DFT results

Crystal; Space group; System; Theory; Volume [Å3/atom]
Al4 Pt1 Rh3; Pmmm; -; HSE06 hybrid DFT; 13.4
Cd5Zn2Se7; R3m; +1.5% biaxial strain in the (0001) plane; GGA-PBEsol; 27.0
Ti4VGe3; I4/mcm; +1.2% uniaxial strain along [110]; GGA-PBEsol; 15.1
Al2 Cu4 Ni1; R-3m; -; GGA-PBEsol; 12.1
Mg1 Se1 Te5 Zn5; P3m1; -; DFT-LDA; 27.7
Cs2USe4; I4/mmm; -; SevenNet-0 (machine-learned potential); 39.6
Cu2 Hf1 Mn1 S4; I-42m; -; GGA-PBEsol; 19.3
Al1 La1 Ni1; C2/m; -; r2SCAN meta-GGA; 20.9
Zr5TaRu8Ga2; P2/m; +2.4% biaxial strain in the (100) plane; SevenNet-l3i5 (machine-learned potential); 16.9
Al2 Ge1 O6 Zn1; R3; -; sX-LDA; 8.6
Ge1 Ni1 Zr1; Pnma; +2% uniaxial strain along [100]; PET-OMAD-S (machine-learned potential); 15.3
Cd1 Ga2 Mg1 Pt4; Cmmm; -; r²SCAN+rVV10; 15.3
Cd1 Pd2; P6_3/mmc; -; GGA-PBEsol; 16.1
Co7 Pt1; P-6m2; -; MACE-MPA-0 (machine-learned potential); 11.6
Ag3 Al2 Sr1; P6/mmm; +3% uniaxial strain along [0001]; AM05; 20.4
Al2 Co3; P4/mmm; -; MACE-MPA-0 (machine-learned potential); 11.5
Bi1 Ge1 Sb1 Te4; Cm; -; r²SCAN+rVV10; 32.4
Ag2 Ca3 Sn1; P4/mmm; -; DFT-LDA; 23.8
ordered Hf2.5Zr0.5Se4; P1; +1% uniaxial strain along [001]; PET-MAD-S 1.6 (machine-learned potential); 22.1
Ni1 O8 Pb2 Pd1; Imm2; -; GGA-PBEsol; 11.8
Cs2 Pd1 Te2; Immm; -; GGA-PBEsol; 37.1
InGaMgO4; R3m; -; GGA-PBEsol; 11.7
C2 Y3; R-3m; at 0.5 GPa; PET-OMAD-S (machine-learned potential); 20.4
Ca3MgSi6; Pm; -; HISS; 24.4
Te3 Y8; C2/m; +2% biaxial strain in the (100) plane; PET-OMAD-S (machine-learned potential); 29.4
Bi2 Ce1 Co1 Ni1; P4/nmm; -; SevenNet-l3i5 (machine-learned potential); 21.7
Al1 B1 In2 N4; P-6m2; -; r2SCAN meta-GGA; 12.2
Ge1 Mg2 S6 Sn1; R3; -; rev-vdW-DF2; 20.1
TaP; Cmcm; -; r2SCAN meta-GGA; 15.5
Cd2 S1 Se1 Sn2 Te2; R3m; -; GGA-PBEsol; 25.9
Sn2Ge3S2Se3; R3m; -; r2SCAN meta-GGA; 24.5
Br1 Cs1 I2 Sn1; Pmmm; -; r2SCAN meta-GGA; 44.3